DFT results

monoclinic gallium(III) selenide [C2/m, monoclinic], freestanding sheet, 1 monolayer / rVV10 / electron affinity: 4.38 eV
AgCu9 [Pmmm], (110) surface, 6.3 Å film / r2SCAN-L (remark: doubtful: it includes the strain energy of another functional's geometry) / surface energy: 1.23 J/m2
ScPd, thin (110)-oriented layer, with a thickness of about 9 Å / LDA / calculated band gap: 0.00 eV
tetragonal Al₂SSe₂ [I4₁md, tetragonal], substitutional Te impurity at the S site, 1 out of 6 / optPBE-vdW / substitution energy: 1.08 eV
trigonal Li₂CuAs [P3̄m1, trigonal], substitutional Cd impurity at the Li site, 1 out of 36 / GAM (remark: doubtful: it includes the strain energy of another functional's geometry) / substitution energy: 1.53 eV
Ti3Co5B2 [P4/mbm] / PBEsol / density of states within about 0.4 eV of the Fermi level: 0.672 states/eV per atom
orthorhombic LaO₂ [Amm2, orthorhombic], (010) facet, thickness t = 5.6 Å / LDA / calculated smallest direct gap: 2.197 eV
Ti2Co3Al3 [P4mm], neutral Al vacancy (12-fold site), 32-atom cell, from the pure elements / PET-OMat-S (machine-learned potential) / formation energy: 1.94 eV
trigonal Pb₄Cd₂Se₅Te [P3̄m1, trigonal], (101̄0) facet, thickness t = 11.0 Å / PBEsol / ionization energy: 5.07 eV
tetragonal Ca₂RhPt₃Si₄ [P4̄m2, tetragonal], neutral Ca-on-Pt antisite (4-fold site), 40-atom simulation cell, with respect to the elemental phases / HSE06 (remark: doubtful: it includes the strain energy of another functional's geometry) / formation energy: 3.97 eV
monoclinic Na₅AgAs₂S₈ [Pm, monoclinic] / r2SCAN / density: 2.538 g/cm³ / mean distance to the nearest neighbour: 2.361 Å / lattice constant a: 6.815 Å / lattice constant b: 8.096 Å / lattice constant c: 7.463 Å / β of the conventional cell: 91.04 °
monoclinic HfPtSi [P2₁/m, monoclinic], (010) facet, thickness t = 7.8 Å / r2SCAN+SOC / work function: 4.56 eV